{"compound": "TiMo2", "space_group": "Fmmm", "system": "(001) surface, 19.7 Å film", "method": "DFT-LDA", "workfunction [eV]": 4.8}
{"compound": "cubic In (indium metal)", "space_group": "#229", "system": "substitutional Cd impurity, substitution level 1/32", "method": "DFT (PBE)", "remark": "doubtful", "average DOS within approximately ±0.4 eV of the Fermi level [states/eV per atom]": 0.528}
{"compound": "trigonal TlGaSeTe", "space_group": "#156", "system": "isolated sheet, 1L nanosheet", "method": "DFT-LDA", "remark": "doubtful: it includes the strain energy of another functional's geometry", "ΔE_f [eV/atom]": -0.2}
{"compound": "trigonal In2AlSbAs2", "space_group": "#156", "system": "(11-20) slab, slab thickness = 6.6 Å", "method": "PBE+D3(BJ)", "IP [eV]": 5.0}